{"compound": "Ag2BeSnSe4(102) slab", "space_group": "I-4", "system": "outermost layer Se, subsurface Ag2BeSnSe2", "method": "r2SCAN+rVV10", "mean surface energy [J/m²]": 0.56, "filled surface states above valence top [eV]": 0.31, "mean tensile surface stress averaged over directions [N/m]": 0.4}
{"compound": "Ca2PdPt3Ge4(001) slab", "space_group": "P-4m2", "system": "outermost layer Ge, subsurface PdPt and, on the other side, outermost layer Ca, subsurface Pt", "method": "r2SCAN meta-GGA", "mean surface energy [J/m²]": 1.12, "mean tensile surface stress averaged over directions [N/m]": -0.4}
{"compound": "MnCo3Al2(0001) slab", "space_group": "P-3m1", "system": "outermost layer half a plane of Co, subsurface Al, Co and Al and, on the other side, outermost layer half a plane of Co, subsurface Al, Co and Mn", "method": "r2SCAN meta-GGA", "mean surface energy [J/m²]": 2.52, "mean tensile surface stress averaged over directions [N/m]": 1.4}
{"compound": "AgSnO(AsO4)", "space_group": "C2/c", "system": "(11-1) surface plane, outermost layer Ag, subsurface O and, on the other side, outermost layer O, subsurface Sn", "method": "r2SCAN meta-GGA", "mean surface energy [J/m²]": 0.99, "mean tensile surface stress averaged over directions [N/m]": 0.5}
{"compound": "Ba2PdO3", "space_group": "Immm", "system": "(110) surface, ending in Ba2PdO2 over O and, on the other side, ending in O over Ba2PdO2", "method": "r2SCAN meta-GGA", "mean surface energy [J/m²]": 0.89, "mean tensile surface stress averaged over directions [N/m]": 0.8}
{"compound": "stannite Cu2ZnGeS4", "space_group": "I-42m", "system": "(101) surface, ending in half a plane of Zn over S", "method": "r2SCAN meta-GGA", "mean surface energy [J/m²]": 0.65, "mean tensile surface stress averaged over directions [N/m]": -0.3}
{"compound": "Ni7B3(10-11) slab", "space_group": "P63mc", "system": "outermost layer 3 Ni, subsurface Ni and, on the other side, outermost layer B, subsurface 2 Ni", "method": "r2SCAN meta-GGA", "mean surface energy [J/m²]": 2.59, "mean tensile surface stress averaged over directions [N/m]": 2.6}
{"compound": "La3AlTiS7(10-11) slab", "space_group": "P63", "system": "outermost layer half a plane of S, subsurface S and, on the other side, outermost layer half a plane of S, subsurface La", "method": "r2SCAN meta-GGA", "mean surface energy [J/m²]": 0.83, "mean tensile surface stress averaged over directions [N/m]": 0.4}